Computed values

crystal, case, functional, remark, result
gaseous IrCl2Br2, name: dibromodichloroiridium, G0W0@ωB97X-D3(BJ)//ωB97X-D3(BJ), not checked against measurements; a ground state's spin is unsure, "electron binding energy of occupied level 13, numbered downward from the highest with degenerate levels taken together 13.7 eV; electron binding energy of occupied level 14, numbered downward from the highest with degenerate levels taken together 13.8 eV; electron binding energy of occupied level 15, numbered downward from the highest with degenerate levels taken together 13.9 eV; electron binding energy of occupied level 16, numbered downward from the highest with degenerate levels taken together 13.9 eV; electron binding energy of occupied level 17, numbered downward from the highest with degenerate levels taken together 14.2 eV; electron binding energy of occupied level 18, numbered downward from the highest with degenerate levels taken together 14.6 eV"
gaseous Ru(C2H4)(CO)3, name: tricarbonyl(ethylene)ruthenium, G0W0@ωB97X-D3(BJ)//ωB97X-D3(BJ), not checked against measurements, "electron binding energy of occupied level 13, numbered downward from the highest with degenerate levels taken together 19.0 eV; electron binding energy of occupied level 14, numbered downward from the highest with degenerate levels taken together 20.0 eV; electron binding energy of occupied level 15, numbered downward from the highest with degenerate levels taken together 24.8 eV; electron binding energy of occupied level 16, numbered downward from the highest with degenerate levels taken together 34.4 eV"
gaseous SiF(NH2)2, name: diamidofluorosilicon, G0W0@ωB97X-D3(BJ)//ωB97X-D3(BJ), not checked against measurements, "electron binding energy of occupied level 13, numbered downward from the highest with degenerate levels taken together 27.4 eV; electron binding energy of occupied level 14, numbered downward from the highest with degenerate levels taken together 36.4 eV"
gaseous ZrCl3(StBu), name: (tert-butanethiolato)trichlorozirconium, G0W0@ωB97X-D3(BJ)//ωB97X-D3(BJ), not checked against measurements, "electron binding energy of occupied level 13, numbered downward from the highest with degenerate levels taken together 15.8 eV; electron binding energy of occupied level 14, numbered downward from the highest with degenerate levels taken together 16.0 eV; electron binding energy of occupied level 15, numbered downward from the highest with degenerate levels taken together 18.3 eV; electron binding energy of occupied level 16, numbered downward from the highest with degenerate levels taken together 21.6 eV; electron binding energy of occupied level 17, numbered downward from the highest with degenerate levels taken together 22.9 eV; electron binding energy of occupied level 18, numbered downward from the highest with degenerate levels taken together 24.4 eV"
gaseous CF3CH2, "name: 2,2,2-trifluoroethyl radical", G0W0@ωB97X-D3(BJ)//ωB97X-D3(BJ), not checked against measurements, "electron binding energy of occupied level 13, numbered downward from the highest with degenerate levels taken together 25.3 eV; electron binding energy of occupied level 14, numbered downward from the highest with degenerate levels taken together 26.0 eV; electron binding energy of occupied level 15, numbered downward from the highest with degenerate levels taken together 38.2 eV; electron binding energy of occupied level 16, numbered downward from the highest with degenerate levels taken together 40.9 eV"
gaseous GePhCl3, name: trichloro(phenyl)germane, G0W0@ωB97X-D3(BJ)//ωB97X-D3(BJ), -, "electron binding energy of occupied level 13, numbered downward from the highest with degenerate levels taken together 16.0 eV; electron binding energy of occupied level 14, numbered downward from the highest with degenerate levels taken together 17.3 eV; electron binding energy of occupied level 15, numbered downward from the highest with degenerate levels taken together 18.3 eV"
gaseous AlOCl2, name: dichlorooxoaluminium, G0W0@ωB97X-D3(BJ)//ωB97X-D3(BJ), not checked against measurements, "electron binding energy of occupied level 13, numbered downward from the highest with degenerate levels taken together 16.1 eV; electron binding energy of occupied level 14, numbered downward from the highest with degenerate levels taken together 25.8 eV; electron binding energy of occupied level 15, numbered downward from the highest with degenerate levels taken together 29.0 eV; electron binding energy of occupied level 16, numbered downward from the highest with degenerate levels taken together 31.1 eV"
gaseous V(O)Et3, name: triethyloxovanadium, G0W0@ωB97X-D3(BJ)//ωB97X-D3(BJ), not checked against measurements, "electron binding energy of occupied level 13, numbered downward from the highest with degenerate levels taken together 23.9 eV; electron binding energy of occupied level 14, numbered downward from the highest with degenerate levels taken together 27.1 eV"